First-principles data

| crystal | space group | system | method | result |
|---|---|---|---|---|
| NbCo4Cu | F-43m | - | DFT-LDA | density of states within about 0.4 eV of the Fermi level 1.327 states/eV per atom; spin polarisation near the Fermi level -43.57 %; largest spin moment on one atom 0.747 μB |
| WS2 | R-3m | - | DFT-LDA | density of states within about 0.4 eV of the Fermi level 0.411 states/eV per atom |
| MoIrCo2 | Ama2 | - | GGA-PBEsol | density of states within about 0.4 eV of the Fermi level 0.864 states/eV per atom; spin polarisation near the Fermi level 0.94 %; largest spin moment on one atom 0.594 μB |
| TiNb2Cd | P4_2/mmc | - | r2SCAN-L | density of states within about 0.4 eV of the Fermi level 1.256 states/eV per atom |
| V2SnSb | Pmmm | 1 + 1 superlattice | r²SCAN | density of states within about 0.4 eV of the Fermi level 0.650 states/eV per atom |
| CaRhO | P4_2/mmc | - | LAK | density of states within about 0.4 eV of the Fermi level 0.640 states/eV per atom |
| MgRuZn | Amm2 | - | GGA-PBEsol | density of states within about 0.4 eV of the Fermi level 0.740 states/eV per atom |
| Hf2Zr2CuZnGa2 | R3m | superlattice, 4/4 stacking | r²SCAN | density of states within about 0.4 eV of the Fermi level 0.596 states/eV per atom |